Calculated properties

With rev-vdW-DF2, we obtain for Ir-doped Ru(0001) (one substitutional Ir in the topmost layer) (remark: this method missed its lab check on pure metals) a ΔE_sub (Ir from Ir(s), Ru to Ru(s)) of -0.34 eV and a segregation energy E_seg with respect to the same type of site at a depth of 4.2 Å (negative if this site is favoured) of -0.10 eV.